Simulation summary

Formula & Space group & Method & Atomic volume [A^3/atom] \\
\hline
Al5AsO9 & Cmc21 & r²SCAN & 11 \\